First-principles data

formula  system  functional  remark  overall barrier (largest rise from any state to a later one, desorption included) [eV]
α-cristobalite SiO₂(101) with a single-silanol density of 4.9 nm⁻²  reaction O-SiH2(NHtBu)* + H → O-SiH(NHtBu)* + H2 (hydrogen abstraction by a radical; following O-H* + SiH2(NHtBu)2 → O-SiH2(NHtBu)* + tBuNH2; the grafted Si is bonded to one O of the surface), 1.63 nm² supercell  HSE06-D3(BJ)//r²SCAN+rVV10 with a CCSD(T) cluster correction  not checked against measurements; no saddle was found  0.06
Si(100)-(2×1):F with one F on each dimer atom  etch step (*Si)2(*SiF)Si• + F2(g) → (*Si)2(*SiF)SiF + F(g) (the dangling bond taking F from F2), 1.18 nm² surface cell  HSE06-D3(BJ)//r²SCAN+rVV10 with a CCSD(T) cluster correction  this method missed its lab check on barriers; no saddle was found; other bonds change too; semilocal DFT tends to lower or remove radicals' barriers; the path was followed in a higher electronic state  3.53